| Crystal | System | Theory | Vacuum-level shift upon adsorption (vs. the adsorbate-free surface) [eV] |
|---|---|---|---|
| α-cristobalite SiO2(101) with 4.9 single silanols per nm² | intact adsorbed SiMe3(NHSiMe3), coverage 0.61 per nm² | r2SCAN on r2SCAN+rVV10 geometries | -0.48 |